{"formula": "Pd3Pt5Se8", "sg": "Pmmm", "xc": "Boltzmann equation in r2SCAN", "average phonon linewidth-to-frequency ratio at room temperature from the Boltzmann transport equation with r2SCAN [%]": 0.47}
{"formula": "tetragonal CaPrSe2", "sg": "P4/mmm", "xc": "r2SCAN", "E_form [eV per atom]": -2.19}